With HSE06 hybrid DFT, we obtain for TaNd3O4Cl6 in No. 176 (remark: 4f levels left out) a theoretical lowest direct bandgap of 5.12 eV.